DFT results

trigonal Mo2SSe7W2 (P3m1)
functional: rVV10
cell volume per atom: 21.0 Å^3/atom

hexagonal CaGa3Zn2 (P6/mmm)
functional: HSE06
formation energy: -0.21 eV/atom